When an O atom (bonded to 2 In and 2 Ga at 1.93 to 2.44 Å) in InGaZnO₄ with an amorphous structure (defect-free quenched configuration #6) is calculated with r²SCAN with semicore states (remark: such values missed their lab check; a learned potential made the glass), the C_Q(¹⁷O) is 3.67 MHz.